Calculated properties

At the r2SCAN+rVV10 level, orthorhombic dicesium disulfide (No. 71) shows a change of the mean refractive index with pressure of 43.68 10⁻³ per GPa, a largest acousto-optic figure of merit for longitudinal sound of 88.7 10⁻¹⁵ s³/kg and a largest Brillouin figure n⁷p²/ρv of 753.5 10⁻⁹ m² s/kg.
At the r2SCAN+rVV10 level, cubic Tl3VSe4 (No. 217) shows a change of the mean refractive index with pressure of 79.08 10⁻³ per GPa, a largest stress-optic coefficient of 50.7 per TPa, a largest acousto-optic figure of merit for longitudinal sound of 362.7 10⁻¹⁵ s³/kg and a largest Brillouin figure n⁷p²/ρv of 3935.4 10⁻⁹ m² s/kg.
At the r2SCAN level, tetragonal Cs2ZnSnSe4 (No. 121) shows a change of the mean refractive index with pressure of 43.02 10⁻³ per GPa, a largest stress-optic coefficient of 45.14 per TPa and a largest acousto-optic figure of merit for longitudinal sound of 76.3 10⁻¹⁵ s³/kg.
At the r2SCAN+rVV10 level, orthorhombic BaSrTa2O7 (No. 71) shows a change of the mean refractive index with pressure of 2.07 10⁻³ per GPa, a largest stress-optic coefficient of 5.7 per TPa, a largest acousto-optic figure of merit for longitudinal sound of 1.02 10⁻¹⁵ s³/kg and a largest Brillouin figure n⁷p²/ρv of 75.1 10⁻⁹ m² s/kg.
At the r2SCAN+rVV10 level, monoclinic Sb3AsO6 (No. 4) shows a change of the mean refractive index with pressure of 49.44 10⁻³ per GPa, a largest stress-optic coefficient of 15.81 per TPa, a largest acousto-optic figure of merit for longitudinal sound of 104.8 10⁻¹⁵ s³/kg and a largest Brillouin figure n⁷p²/ρv of 1430.4 10⁻⁹ m² s/kg.
According to r2SCAN+rVV10, monoclinic NaGaI3Br (No. 14) has a change of the mean refractive index with pressure of 85.24 10⁻³ per GPa, a largest stress-optic coefficient of 49.78 per TPa, a largest acousto-optic figure of merit for longitudinal sound of 232.7 10⁻¹⁵ s³/kg and a largest Brillouin figure n⁷p²/ρv of 978.6 10⁻⁹ m² s/kg.
According to r2SCAN+rVV10, triclinic KBa2In3Br8 (No. 1) has a change of the mean refractive index with pressure of 53.20 10⁻³ per GPa, a largest acousto-optic figure of merit for longitudinal sound of 128.51 10⁻¹⁵ s³/kg and a largest Brillouin figure n⁷p²/ρv of 1167.2 10⁻⁹ m² s/kg.
At the r2SCAN+rVV10 level, tetragonal PbCuSeF (No. 129) shows a change of the mean refractive index with pressure of -3.23 10⁻³ per GPa, a largest stress-optic coefficient of 35.8 per TPa, a largest acousto-optic figure of merit for longitudinal sound of 23.48 10⁻¹⁵ s³/kg and a largest Brillouin figure n⁷p²/ρv of 627.6 10⁻⁹ m² s/kg.
At the r2SCAN+rVV10 level, tetragonal Cs4PdAu2H12 (No. 123) shows a change of the mean refractive index with pressure of 66.06 10⁻³ per GPa, a largest stress-optic coefficient of 111.9 per TPa, a largest acousto-optic figure of merit for longitudinal sound of 295.2 10⁻¹⁵ s³/kg and a largest Brillouin figure n⁷p²/ρv of 1191.9 10⁻⁹ m² s/kg.
According to r2SCAN+rVV10, cubic NaTaXe2Cl6 (No. 225) has a change of the mean refractive index with pressure of 58.52 10⁻³ per GPa, a largest acousto-optic figure of merit for longitudinal sound of 81.41 10⁻¹⁵ s³/kg and a largest Brillouin figure n⁷p²/ρv of 571.4 10⁻⁹ m² s/kg.
At the r2SCAN+rVV10 level, CsBaAs (Pnma) shows a change of the mean refractive index with pressure of 27.97 10⁻³ per GPa, a largest stress-optic coefficient of 35.58 per TPa, a largest acousto-optic figure of merit for longitudinal sound of 58.5 10⁻¹⁵ s³/kg and a largest Brillouin figure n⁷p²/ρv of 548.6 10⁻⁹ m² s/kg.
According to r2SCAN+rVV10, tetragonal KF3 (No. 127) has a change of the mean refractive index with pressure of 20.21 10⁻³ per GPa, a largest stress-optic coefficient of 290.7 per TPa, a largest acousto-optic figure of merit for longitudinal sound of 42.22 10⁻¹⁵ s³/kg and a largest Brillouin figure n⁷p²/ρv of 1305.9 10⁻⁹ m² s/kg.
At the r2SCAN+rVV10 level, KZnPS4 (I-4) shows a change of the mean refractive index with pressure of 22.75 10⁻³ per GPa, a largest stress-optic coefficient of 20.39 per TPa, a largest acousto-optic figure of merit for longitudinal sound of 19.98 10⁻¹⁵ s³/kg and a largest Brillouin figure n⁷p²/ρv of 681 10⁻⁹ m² s/kg.
According to r2SCAN+rVV10, rhombohedral Ba2PCl (No. 166) has a change of the mean refractive index with pressure of 33.94 10⁻³ per GPa, a largest stress-optic coefficient of 21.3 per TPa, a largest acousto-optic figure of merit for longitudinal sound of 84.29 10⁻¹⁵ s³/kg and a largest Brillouin figure n⁷p²/ρv of 1227.5 10⁻⁹ m² s/kg.
According to r2SCAN+rVV10, rhombohedral calcium cyanamide (No. 166) has a change of the mean refractive index with pressure of 6.00 10⁻³ per GPa, a largest acousto-optic figure of merit for longitudinal sound of 2.50 10⁻¹⁵ s³/kg and a largest Brillouin figure n⁷p²/ρv of 535.4 10⁻⁹ m² s/kg.
At the r2SCAN+rVV10 level, rhombohedral YInS2 (No. 166) shows a change of the mean refractive index with pressure of 36.55 10⁻³ per GPa, a largest stress-optic coefficient of 35.88 per TPa, a largest acousto-optic figure of merit for longitudinal sound of 77.69 10⁻¹⁵ s³/kg and a largest Brillouin figure n⁷p²/ρv of 4888 10⁻⁹ m² s/kg.